First-principles data

We ran PBEsol on rhombohedral AlB4N5 (space group R3m, #160) and found that its calculated minimum vertical band gap is 3.744 eV.
When trigonal O6Sn2Zr (space group P-31m, #162) is calculated with r2SCAN, the volume per atom is 12 Å3/atom.